Crystal & Symmetry & Case & Theory & Remark & Result \\
\hline
bare Ru(0001) & - & NH3 adsorbed, 1.01 nm² cell & r2SCAN+rVV10 & - & adsorption-induced dipole moment per cell, positive if its positive end points away from the surface 0.48 e Å; work function change upon adsorption -0.86 eV; vibrational zero-point term in the adsorption energy 0.11 eV; harmonic adsorption entropy at 250 °C and 1 bar -133 J/(mol K) \\
(31-44) TB in h.c.p. Zr & - & - & DFT (r2SCAN) & not checked against measurements & bulk W$_{sep}$ on the GB planes 3.63 J m⁻² \\
inward diffusion of Cl at the Si-terminated C54-TiSi2(111) surface & - & axes a < b < c, 1.5 Cl atoms/nm², from its most stable site on the surface to that 2.15 to 4.3 Å deep & rev-vdW-DF2 & not checked against measurements; the clean surface is partly reconstructed; the saddle leads to a state with a displaced host atom & pre-exp. factor (300 °C) 1.4e+12 s⁻¹ \\
bilayer SnS$_2$ in antiparallel alignment as it slides from the AbC AcB to the AbC BaC configuration & - & anion sites in capitals, lowest plane first, at a biaxial strain of -4% & HSE06-D3(BJ) on r2SCAN+rVV10 geometries & not checked against measurements & change in the electrostatic potential step (top vacuum minus bottom vacuum) 4.9 mV; switchable out-of-plane polarization P_2D (half the absolute change in dipole per area) 0.022 pC/m \\
first transition state in the aqueous oxidation of the Si-Si bond of Si(SiH3)2(OH)-SiH3 (a cluster model of silicon) by HO2⁻ & - & 6 further explicit waters, etchant at 1 mol/L, multistep oxidation; at this point: Si-O forms & ωB97M-V/SMD//B3LYP-D4 & - & Wiberg bond order between the central Si and the leaving Si 0.93; q$_{IAO}$(central Si) 0.62 e; IAO-derived partial atomic charge on the Si being displaced 0.34 e; Si-O WBO (bond being formed) 0.19 \\
amorphous Si$_3$N$_4$ with 4.3×10¹⁴ cm⁻² NH$_2$ and 4.3×10¹⁴ cm⁻² NH & - & reaction [C2H2N3]* + HfCl4 → Cl* + [C2H2N3]HfCl3 at a full inhibitor layer of 1,2,4-triazole (bound by triazole + NH2* → C2H2N3* + NH3; 3.4 per nm²), less one molecule per cell,, 1.16 nm² surface unit cell, gas-phase pressure of 10 Pa & transition-state theory on rev-vdW-DF2//r2SCAN+rVV10 & not checked against measurements; its edge-sharing tetrahedra may be unusually reactive; one patch of a glass that a learned potential made; the slab has a lower form; with estimated vibrations & Arrhenius activation energy for product desorption into the gas phase at 250 °C 0.68 eV; log10 of the first-order rate constant for desorption of the gaseous product in s⁻¹ at 250 °C 11.5 \\
hydroxylated (101) face of α-cristobalite SiO$_2$ with 4.9 OH nm⁻² present as single silanols & - & band of the O-H stretch of hydrogen-bonded OH bonded to Si (the higher in wavenumber of 2 such; one mode per cell) at the reacting site after the step O-H* + HfCp(NMe2)3 → O-Hf(C5H5)(NMe2)2* + HNMe2, 1.6 nm² supercell & rev-vdW-DF2 & the product may have lower forms & average bond length for the stretching mode 0.991 Å \\
melt-quenched amorphous InGaZnO$_4$ (quench rate 3 K/ps) & - & O atom (neighbours Ga at 1.84 Å (which has 4 O), Ga at 1.97 Å (5 O), In at 2.15 Å (6 O)), quenched, defect-free, sample ID 8 & r2SCAN ΔSCF & not checked against measurements; a learned potential made the glass & oxygen 1s core-level binding energy minus its mean value in the film without defects -0.46 eV \\
indium-doped wurtzite AlN (8.33% of cation sites) & - & fully relaxed, single Al$_{44}$In$_4$N$_{48}$ SQS & DFT (r2SCAN) & not checked against measurements & a 3.142 Å; c lattice parameter 5.044 Å \\
gas-phase reaction BeBr2 → BeBr + Br & - & - & PBE0-D3(BJ) & - & Be-Br bond length to the leaving ligand in the reactant 1.945 Å; total WMBO to the leaving ligand 0.58; relaxed force constant (1/compliance constant) of the scissile bond 261 N/m; sum of Bader atomic charges over the leaving ligand in the reactant -0.84 e; vertical bond dissociation energy, electronic energy only 476 kJ mol⁻¹ \\
ordered In$_{0.125}$Al$_{0.875}$N & No. 8 & Fe$_{\mathrm{Al}}$ defect, atomically ordered alloy, substitution at the 2a Wyckoff site, 4 neighbouring N atoms, average site–N distance 1.91 Å & DFT (r2SCAN) & - & unpaired electron number in the q = +2 state 3; unpaired electron number in the q = +1 state 4; unpaired electron number in the q = 0 state 5; unpaired electron number in the q = -1 state 4; m$_{loc}$(Fe), q = +2, PAW-sphere projection 2.77 Bohr magnetons; m$_{loc}$(Fe), q = +1, PAW-sphere projection 3.42 Bohr magnetons \\
clean GaN(10-10) & - & reaction Mg(C5H5)2(g) → MgC5H5* + C5H5* (dissociative adsorption; MgC5H5 goes to the N atom and C5H5 to the Ga atom) at two top atoms that surface each other across a trough (bare Ga and bare N), 1.32 nm² cell & HSE06-D3(BJ)//r2SCAN+rVV10 & not checked against measurements & energy of the product relative to the separated reactants -2.77 eV \\
gas-phase dissociation Si(OMe)2(OtBu)⁺ → Si(OMe)(OtBu) + OCH3⁺ (rearranged) & - & - & ωB97M-V//ωB97X-D3(BJ) & not checked against measurements & D(0 K) 4.13 eV \\
CO adsorbed on C-precovered Mo(110) with 8.9 C atoms per nm² & - & 1.12 nm² surface supercell & r2SCAN+rVV10//rev-vdW-DF2 & the same calculation in rev-vdW-DF2 missed its lab check on clean surfaces; the surface itself rearranges; the layer rearranges into a higher form than its reference, and a lower one may exist; the layer has a lower arrangement that the search missed; may include a further rebuilding of the surface & adsorption energy E$_{ads}$ (negative = bound) -2.44 eV; adsorption energy difference from the bare surface (positive if weaker) -0.28 eV \\
α-alumina & No. 167 & V$_{\mathrm{Al}}$–Si$_{\mathrm{Al}}$ complex, charge -1, spin 1/2, about C1 symmetry, nucleus: Al with 6 O at 1.84 to 1.99 Å, 1.99 Å from the atom with the most spin & hybrid DFT (HSE06) & the isotropic part lacks core polarization & smallest-magnitude principal value of the ²⁷Al hyperfine tensor -10.3 MHz; intermediate-magnitude principal value of the ²⁷Al hyperfine tensor -13.2 MHz; aluminum-27 A-tensor principal value with the largest magnitude -13.3 MHz \\
dissociation step Al(N(CH$_3$)$_2$)3Br(ad) → Al(N(CH$_3$)$_2$)3(ad) + Br(ad) on the Al/Sc-terminated Al$_3$Sc(111) slab & - & - & rev-vdW-DF2 & this method missed its lab check & activation barrier relative to the adsorbed reactant 0.56 eV \\
AlN(10-10), with one NH2 on each top Al and one H on each top N & - & reaction N-H* + Hf(NMe2)4 → N-Hf(NMe2)3* + HNMe2 (first ligand exchange), 0.93 nm² cell & r2SCAN+rVV10 & - & ΔE$_{ZPE}$ of adsorption, prior to reaction 0.03 eV; ΔE$_{ZPE}$ of the overall reaction, from separated reactants to separated products 0.04 eV \\
CHNH$_2$* → CHNH* + H* on Si-terminated HfSi(210) (b < c < a) & - & - & RPBE//rev-vdW-DF2 & - & activation barrier relative to the adsorbed reactant 1.45 eV \\
C on Si's site with added H near the interface of SiO2 on Si(001) & - & 3.8 Å into the Si from interface 1 & hybrid DFT (HSE06) & one site in one model; not checked against measurements & binding energy referenced to interstitial hydrogen 7.1 Å inside the silicon (positive when bound, Fermi level at the silicon valence band edge) 0.52 eV; H binding energy referenced to an interstitial site 7.1 Å inside the Si (Fermi level at the center of the Si bandgap, positive if favorable) 1.08 eV; energy gained on trapping H from an interstitial site 7.1 Å deep in the Si with E$_F$ at the bottom of the Si conduction band 1.09 eV \\
the aqueous oxidation of the Ge-H bond of GeH(SiH3)2-H (a cluster model of SiGe) by peracetic acid & - & 3 further explicit waters, etchant at 1 mol/L, one-step oxidation & ωB97M-V/SMD//B3LYP-D4 & this method missed its lab check; probably too high, as this functional overestimates saddles with a long O-O bond & electronic energy of the transition state relative to the separated reactants (Ge-O forms, H-O forms, Ge-H breaks, O-O breaks and 2 H transfers) 87.3 kJ/mol \\
vacuum-separated HfO$_2$ (010) slab containing 6 cation planes and constructed from the non-centrosymmetric orthorhombic structure (space group Pca2_1) & - & bare slab, in-plane cell relaxed, areas taken before relaxation, polar axis [001] & r2SCAN+rVV10 & not checked against measurements & CN_eff (cation layer 1 from the surface, two-face average) 5.4; CN_eff (cation layer 2 from the surface, two-face average) 6.8; CN_eff (cation layer 3 from the surface, two-face average) 6.9 \\
zinc-blende InP & F-43m & interstitial In, charge +2, spin 1/2, about Td symmetry, nucleus: P with 4 In at 2.55 Å, 10.55 Å from the atom with the most spin, mean of 12 alike & DD-PBE0 on HSE06 geometries & - & net unpaired spin inside the atomic Voronoi polyhedron 0.004 electrons \\
Gd-substituted m-phase ZrO$_2$ (P21/c) with a Gd cation fraction of 6.25% and a compensating O-vacancy fraction of 1.56% & - & lattice-matched to the polar phase's (001) plane under +3% biaxial strain, own minimum-energy orientation, cation disorder from a single Zr$_{30}$Gd$_2$O$_{63}$ SQS & r2SCAN+rVV10 & not checked against measurements & shortest cell edge in the pseudocubic setting 5.145 Å; intermediate pseudo-cubic cell parameter 5.240 Å; longest edge of the pseudocubic cell 5.435 Å \\
In$_2$O$_3$ (amorphous) & - & In atom (bonded to 5 O and 1 H; to 6 O without the defect; 2.18 Å from the defect) at an O vacancy holding two H (charge 0; as two H on metals; the missing O was bonded to 4 In; nearest metals In at 2.0 Å, In at 2.2 Å, In at 2.3 Å, In at 2.6 Å and In at 3.7 Å) & HSE06 on r2SCAN geometries & such values missed their lab check, which had only other elements; a learned potential made the glass & nuclear quadrupole interaction constant C_Q(¹¹⁵In) 210 MHz \\